Al on Hf's site in a stack of monoclinic HfO2(001) between TaC(001) electrodes (2.2 Å from the electrode's outer plane at interface 1, at a site bonded to 1 C + 5 O, 7.5×10¹³ per cm²) was studied in LAK (remark: one site in one model; only its sign was checked against measurements), where its shift of the electron barrier (positive if the effective work function rises) equals 0.15 eV.